First-principles data

HSE06 ΔSCF on r²SCAN geometries predicts that a Zn atom (neighbours O at 1.88, 1.99 and 2.05 Å; H at 1.66 Å; nearest metal In at 3.01 Å; 1.66 Å from the defect) at an O vacancy holding one H (charge +1; as H on metal; the missing O was bonded to 3 In and 1 Zn; nearest metals Zn at 1.8 Å, In at 2.1 Å, In at 2.4 Å, In at 2.5 Å and Ga at 3.6 Å) in InGaZnO4 in the amorphous state (remark: not checked against measurements; a learned potential made the glass; without the cell's charged background, about 0.2 eV higher per unit of positive charge) has a Zn 2p XPS binding energy shift vs. the mean over Zn atoms in the defect-free film of 0.38 eV.